Simulation summary

[r2SCAN+rVV10 with HSE06 band edges] YNbO4 (010) covered by TiSe2 (0001) (remark: this method failed a lab check: a barrier's change between two metals on one substrate): electron Schottky barrier = 2.27 eV, hole Schottky barrier = 2.91 eV
[r2SCAN+rVV10 with HSE06 band edges] Ca3SnO (110) covered by NiS (02-21) (remark: this method failed a lab check: a barrier's change between two metals on one substrate): electron Schottky barrier = 0.753 eV, hole Schottky barrier = -0.512 eV
[r2SCAN+rVV10 with HSE06 band edges] GdNbO4 (110) covered by Pd (111), coincidence cell 2 (remark: this method failed a lab check: a barrier's change between two metals on one substrate; 4f levels left out): electron Schottky barrier = 2.68 eV, hole Schottky barrier = 2.51 eV
[r2SCAN with HSE06 band edges] Os/BAs (001) (remark: this method failed a lab check: a barrier's change between two contacts on one III–V crystal; this method failed a lab check: a barrier's change between two nitrides or other such compounds on Si or Ge): electron Schottky barrier = 1.18 eV, hole Schottky barrier = 0.578 eV
[r2SCAN with HSE06 band edges] V3Si/Ge (111): electron Schottky barrier = 0.573 eV, hole Schottky barrier = 0.0793 eV
[r2SCAN+rVV10 with HSE06 band edges] P4/mmm BaNb4O6(001) on R-3m CuGaO2(01-12) (remark: this method failed a lab check: a barrier's change between two metals on one substrate): electron Schottky barrier = 0.679 eV, hole Schottky barrier = 1.76 eV
[r2SCAN+rVV10 with HSE06 band edges] SrTiO3 (110) covered by PtCoO2 (01-12) (remark: this method failed a lab check: a barrier's change between two metals on one substrate): electron Schottky barrier = 0.440 eV, hole Schottky barrier = 2.90 eV
[r2SCAN+rVV10 with HSE06 band edges] Pmmn RuB2(110) on I4/mmm K2MgH4(001) (remark: this method failed a lab check: a barrier's change between two metals on one substrate): electron Schottky barrier = 3.97 eV, hole Schottky barrier = 0.637 eV
[r2SCAN+rVV10 with HSE06 band edges] Pm-3m LiTl(110) on P63mc AlN(11-20) (remark: this method failed a lab check: a barrier's change between two metals on one substrate): electron Schottky barrier = 2.72 eV, hole Schottky barrier = 2.92 eV
[r2SCAN+rVV10 with HSE06 band edges] CaSnF6 (11-20) covered by Cu (100) (remark: this method failed a lab check: a barrier's change between two metals on one substrate): electron Schottky barrier = 0.793 eV, hole Schottky barrier = 7.18 eV
[r2SCAN with HSE06 band edges] CoSi2/Si (100), with segregated Ge (remark: this method failed a lab check: a barrier's change on adding atoms): electron Schottky barrier = 0.607 eV, hole Schottky barrier = 0.512 eV
[r2SCAN+rVV10 with HSE06 band edges] Ba4Sb2O (001) covered by Cu (100) (remark: this method failed a lab check: a barrier's change between two metals on one substrate): electron Schottky barrier = 0.0840 eV, hole Schottky barrier = 0.872 eV